transition-state theory on rev-vdW-DF2//r2SCAN+rVV10 gives the reaction [C4H10O3Si]H* + Hf(NMe2)4 → [C4H10O3Si]Hf(NMe2)3* + HNMe2 (Hf(NMe2)4 = tetrakis(dimethylamido)hafnium) at a full inhibitor layer of butyltrihydroxysilane (bound by Si(nBu)(OH)3 + OH* → SiC4H11O3* + H2O; 4.2 per nm²), less one molecule per cell, on amorphous HfO₂ film surface with an areal OH density of 6.7/nm² (A = 1.19 nm², P = 10 Pa) (remark: not checked against measurements; one patch of a glass that a learned potential made; the reference layer relaxed to a lower form; with estimated vibrations) an Arrhenius Ea of the reaction from the adsorbed state at 250 °C of 0.18 eV, a log10 of the rate constant from the adsorbed state in s⁻¹ at 250 °C of 8.7, a log10 of the rate constant of the reverse reaction in s⁻¹ at 250 °C of 7.8 and a log10 of the reactive uptake coefficient at 250 °C of -3.0.